an O vacancy with added NH near the interface of amorphous HfO2 on amorphous InGa3Zn2O8, 0.2 Å into the amorphous HfO2 from interface 1 by HSE06 (remark: one site in one model; includes a wider rearrangement of the stack; a lower structure may be missing; the passivant doesn't stay bonded at the defect; not checked against measurements) → binding energy (positive if bound) relative to a free NH radical (Fermi level at the VBM of amorphous InGa3Zn2O8) 11.10 eV, binding energy (positive if bound) relative to a free NH radical (Fermi level at mid-gap of amorphous InGa3Zn2O8) 5.38 eV